RPBE against the same mixture relaxed again run on Sc3ZrO (Cm), compare: mixture finished: ΔE_RPBE vs. competing-phase mixture = 48 meV/atom
hybrid DFT (HSE06) run on Cu2MgSiTe3S (Cm) finished: calculated smallest valence-to-conduction band separation at the same k-point = 1.73 eV
DFT (r2SCAN) run on LaYPd4 (F-43m) finished: net magnetization = 0.00 Bohr magnetons per atom
rev-vdW-DF2 run on Bi3AsTe3S3 (R3m) finished: V/N = 28.6 Å³ per atom